Computed values

| crystal | space group | system | method | remark | result |
|---|---|---|---|---|---|
| Sc4InC2S | P-6m2 | - | PBEsol | without LO-TO splitting | highest Γ-point phonon frequency 564 cm-1 |
| Rb2OsO2F4 | C2/m | N dopant on an O site (NO), 1 in 8 | r²SCAN | - | total spin magnetic moment of the cell 1 μB; maximum spin magnetic moment on a single atom 0.531 μB |
| Ca2HgO3 | Immm | - | LDA | - | cell volume per atom 13 Å³/atom |
| ordered Rb0.8K0.2F (100) | I4/m | 8.8 Å film | r²SCAN | - | EA 0.4 eV |
| TiAg2Cu3Al4 | Cm | Cd dopant on an Ag site (CdAg) (13-fold site), 1 in 6 | HSE06 | - | density of electronic states g(E) within roughly 0.4 eV on either side of the Fermi level 0.351 states/eV per atom |
| MgPd5Ag4 (101) | P4/mmm | 9.3 Å film | HSE06 | - | calculated energy band gap 0.0 eV |
| ordered InAs0.75Sb0.25 | P-4m2 | neutral In vacancy (VIn) (next to 2 As and 2 Sb), 32-atom cell | r²SCAN | - | average nearest-neighbor outward relaxation at the defect site -0.357 Å; largest displacement of a host atom 0.464 Å |
| MgBeSi2As4 | I-4 | - | PBEsol | - | C44 49.41 GPa; ν (Hill average) 0.273; speed of sound (longitudinal, polycrystalline) 5.652 km/s; polycrystalline transverse sound velocity 3.157 km/s; ΘD (elastic) 378.5 K |
| Mg2PN3 | Cmc21 | Fe dopant on a P site (FeP), 1 in 6 | rev-vdW-DF2+U | - | total spin magnetic moment of the cell 3 μB; maximum spin magnetic moment on a single atom 2.626 μB |
| ordered AlP0.8Sb0.2 | Cm | - | PBEsol | - | formation energy from the elements -0.5 eV atom⁻¹ |
| MgSnN2 (100) | Pna21 | 14.8 Å film | r²SCAN | - | ionization energy 4.8 eV |
| BaPt2Zn4 (100) | P42/mnm | 11.8 Å film | MACE-MPA-0 (machine-learned potential) | - | γ_surf 0.9 J/m2 |
| ordered GaTe0.125Se0.625S0.25 | Pm | neutral Te self-interstitial (Te_i), 32-atom cell, from the pure elements | optB88-vdW | doubtful: it includes the strain energy of another functional's geometry | energy of formation 2.5 eV |
| Y3PSb2 (100) | I4/mmm | 4.2 Å film | r2SCAN+rVV10+SOC | - | EA 3.6 eV |
| FeRhCoGa (110) | F-43m | 6.2 Å film | PBEsol+DMFT | - | largest paramagnetic-state d-shell local moment at long times 2.805 μB; max. instantaneous d moment 2.950 μB |
| CsSnFBr2 | P21/m | (010) surface, 10.9 Å film | r²SCAN | - | ionization energy 5.2 eV |
| IrRh2Pt (110) | P4/mmm | 3.8 Å film | LDA | - | work function 5.6 eV |
| VCr2AlB4 | Pmmm | Mn substituting for Cr, 1 in 8 | r2SCAN+SOC | - | density of electronic states g(E) within roughly 0.4 eV on either side of the Fermi level 0.355 states/eV per atom |
| chalcopyrite CuInTe2 | - | Ni dopant on a Cu site (NiCu), 1 in 10 | SOGGA11 | doubtful: it includes the strain energy of another functional's geometry | substitutional energy 0.4 eV |
| Y4Al2O | I4/mmm | (100) surface, 9.1 Å film | r²SCAN | - | average distance from each atom to its closest neighbor 2.632 Å; film thickness (nucleus to nucleus) 7.212 Å; minimum interatomic distance 2.293 Å |
| ringwoodite (Mg2SiO4) | - | Zn dopant on a Si site (ZnSi), 1 in 8 | PBEsol+D3(BJ) | - | total spin magnetic moment of the cell 2 μB; maximum spin magnetic moment on a single atom 0.296 μB |
| ordered Mg0.25Zn0.75S0.75Se0.25 (11-20) | P3m1 | 5.8 Å film | PBEsol | - | γ_surf 0.5 J/m2 |
| CsUCuSe3 | Cmcm | neutral Cu-on-U antisite, 36-atom cell, from the pure elements | LDA | doubtful: it includes the strain energy of another functional's geometry | energy of formation 2.5 eV |
| Hf2Pt9Pd | P4/mmm | neutral Pd on the Hf site (PdHf), 24-atom cell | r2SCAN-L | doubtful | density of electronic states g(E) within roughly 0.4 eV on either side of the Fermi level 0.988 states/eV per atom |
| SrGaAlSe4 (100) | P4/nbm | 7.7 Å film | HSE06 | - | average distance from each atom to its closest neighbor 2.508 Å; film thickness (nucleus to nucleus) 6.647 Å; minimum interatomic distance 2.381 Å |
| Ru6Pt4CuNiAl4 | I4/mmm | - | PBEsol | - | formation energy from the elements -0.2 eV atom⁻¹ |
| Hf2VZn | P4/mmm | - | HSE06 | - | density of electronic states g(E) within roughly 0.2 eV on either side of the Fermi level 0.962 states/eV per atom; avg. Fermi velocity vF 3.466 10⁵ m/s |
| Ta2Mn7FeCd2 | Pm | - | PBEsol | - | cell volume per atom 13 Å³/atom |
| Y8Ru | P-62m | neutral interstitial B atom (B_i), 27-atom cell, Y-rich | r2SCAN+D3(BJ)-ATM+SOC | doubtful: it includes the strain energy of another functional's geometry | energy of formation 0.2 eV |
| Pb6SeS3Te2 | C2 | - | HSE06 | - | calculated energy band gap 0.7 eV |
| In2Al5P2As5 | Cm | - | r²SCAN | - | lattice parameter a 17.64 Å; lattice parameter b 4.050 Å; c-axis lattice parameter 9.951 Å |
| Rb2SnSb2 | C2/c | Te substituting for Sb, 1 in 12 | HSE06 | - | lattice parameter a 10.85 Å; lattice parameter b 14.96 Å; c-axis lattice parameter 7.512 Å; ⟨d⟩ from the doped site to its 2 NNs 3.026 Å; ΔV/V (per-atom volumes) 0.182 % |